DFT results

At the r2SCAN+U level, BiCoO(PO4) (P21/c) shows a mean Bader charge (Bi) of 2.01 e, a mean Bader charge (Co) of 1.48 e, a mean Bader charge (P) of 3.86 e and a mean Bader charge (O) of -1.47 e.

According to r2SCAN, Sn4Ti5 (P6_3/mcm) has a mean Bader charge (Ti) of 1.05 e and a mean Bader charge (Sn) of -1.31 e.

According to r2SCAN, PdPt2Be3 (P-3m1) has a mean Bader charge (Pd) of -1.03 e, a mean Bader charge (Pt) of -1.90 e and a mean Bader charge (Be) of 1.61 e.

According to r2SCAN, Al4ZnCu3La2 (P-4m2) has a mean Bader charge (La) of 1.46 e, a mean Bader charge (Cu) of -1.75 e, a mean Bader charge (Zn) of -1.08 e and a mean Bader charge (Al) of 0.85 e.

According to r2SCAN, Zn3AuPdRhZr3 (P-6) has a mean Bader charge (Zr) of 1.63 e, a mean Bader charge (Rh) of -1.76 e, a mean Bader charge (Pd) of -1.49 e, a mean Bader charge (Au) of -1.29 e and a mean Bader charge (Zn) of -0.12 e.

At the r2SCAN+U level, Mo2FeRbO8 (P-3m1) shows a mean Bader charge (Rb) of 0.90 e, a mean Bader charge (Fe) of 2.07 e, a mean Bader charge (Mo) of 2.77 e and a mean Bader charge (O) of -1.06 e.

At the r2SCAN level, InRhLa (P-62m) shows a mean Bader charge (La) of 1.39 e, a mean Bader charge (Rh) of -1.33 e and a mean Bader charge (In) of -0.06 e.

At the r2SCAN level, Mg7Bi (Fm-3m) shows a mean Bader charge (Bi) of -2.60 e.